We ran DFT-r2SCAN on tetragonal YZrGe (P4/nmm, No. 129) and found that its cell volume per atom is 23.2 Å3/atom.
We ran DFT-r2SCAN on orthorhombic YPt<sub>2</sub>Ge<sub>2</sub> (Fmmm, No. 69) (spin-unpolarized) and found that its cell volume per atom is 18.7 Å3/atom.